Calculated properties

Cr4 Mo3 (C2/m)
functional: LDA
remark: doubtful: it includes the strain energy of another functional's geometry
ΔHf: 0.12 eV atom⁻¹